Crystal; Functional; Remark; Result
film of LaCuO3(01-12) (R-3c) on PrHg(100) (Pm-3m), fit 3; r²SCAN+rVV10; -; "work per unit area to separate the interface into two free surfaces 7.21 J/m2; shortest nearest-neighbor distance across the interface 2.30 Å; work function difference (LaCuO3 minus PrHg) 3.20 eV"
P4/nmm PrOBr(001) on F-43m CdTe(100); r²SCAN+rVV10; -; "work per unit area to separate the interface into two free surfaces 0.186 J/m2; shortest nearest-neighbor distance across the interface 3.22 Å; interfacial dipole -0.350 eV"
film of RuAl(100) (Pm-3m) on GaN(100) (F-43m); r²SCAN+rVV10; this method failed a lab check: work of separation; work per unit area to separate the interface into two free surfaces 5.16 J/m2
film of CdF2(110) (Fm-3m) on AlP(110) (F-43m); r²SCAN+rVV10; -; "work per unit area to separate the interface into two free surfaces 2.07 J/m2; shortest nearest-neighbor distance across the interface 1.75 Å; interfacial dipole -0.922 eV"
P42/mnm IrO2(101) on P63/mmc Cd(10-10); r²SCAN+rVV10; -; "work per unit area to separate the interface into two free surfaces 1.82 J/m2; shortest nearest-neighbor distance across the interface 2.29 Å; work function difference (IrO2 minus Cd) 1.42 eV"
film of Pt(110) (Fm-3m) on WO3(001) (P4/nmm), fit 2; r²SCAN+rVV10; this method failed a lab check: work of separation; work per unit area to separate the interface into two free surfaces 0.809 J/m2
film of MgB2(0001) (P6/mmm) on Hf(0001) (P63/mmc); r²SCAN+rVV10; -; "work per unit area to separate the interface into two free surfaces 6.95 J/m2; shortest nearest-neighbor distance across the interface 2.41 Å; work function difference (MgB2 minus Hf) 1.05 eV"
P21/m HfTe3(001) on R-3m LiPb(11-20); r²SCAN+rVV10; -; "work per unit area to separate the interface into two free surfaces 0.690 J/m2; shortest nearest-neighbor distance across the interface 2.84 Å; work function difference (HfTe3 minus LiPb) 1.29 eV"
film of AlInN2(110) (Pmc21) [wurtzite (10-10)] on Ca2GeO4(100) (Pnma); r²SCAN+rVV10; -; "work per unit area to separate the interface into two free surfaces 2.09 J/m2; shortest nearest-neighbor distance across the interface 1.91 Å; interfacial dipole 2.47 eV"
film of NaCl(100) (Fm-3m) on La2O2S(01-11) (P-3m1); r²SCAN+rVV10; -; "work per unit area to separate the interface into two free surfaces 0.634 J/m2; shortest nearest-neighbor distance across the interface 2.34 Å; interfacial dipole -0.0372 eV"
film of Zn2SnO4(010) (Imma) [spinel (110)] on AlInAs2(112) (P-4m2) [zincblende (110)]; r²SCAN+rVV10; -; "work per unit area to separate the interface into two free surfaces 2.12 J/m2; shortest nearest-neighbor distance across the interface 1.76 Å; interfacial dipole -0.385 eV"
Fm-3m ScSe(100) on P63/mmc Zr(10-10), fit 2; r²SCAN+rVV10; -; "work per unit area to separate the interface into two free surfaces 1.80 J/m2; shortest nearest-neighbor distance across the interface 2.71 Å; work function difference (ScSe minus Zr) -0.509 eV"
film of SrF2(111) (Fm-3m) on Ag2O3(010) (Fdd2), fit 2; r²SCAN+rVV10; -; "work per unit area to separate the interface into two free surfaces 0.796 J/m2; shortest nearest-neighbor distance across the interface 2.02 Å; interfacial dipole -0.456 eV"
film of MgCl2(0001) (P-3m1) on BaTe3(101) (P-421m); r²SCAN+rVV10; -; "work per unit area to separate the interface into two free surfaces 0.154 J/m2; shortest nearest-neighbor distance across the interface 3.29 Å; interfacial dipole -0.287 eV"
film of Pt(111) (Fm-3m) on CaSnO3(0001) (R-3); r²SCAN+rVV10; this method failed a lab check: work of separation; work per unit area to separate the interface into two free surfaces 0.740 J/m2
film of K2S(110) (Fm-3m) on Al2O3(01-12) (R-3c); r²SCAN+rVV10; -; "work per unit area to separate the interface into two free surfaces 0.644 J/m2; shortest nearest-neighbor distance across the interface 2.40 Å; interfacial dipole -1.90 eV"